Computed values

ZnMgSi2N4 [No. 4], ε = +1.6% along [100], all other strain components zero
functional: GGA-PBEsol
E(ε) − E(0): 2.718 meV atom⁻¹
uniaxial stress σ (positive in tension): 5.355 GPa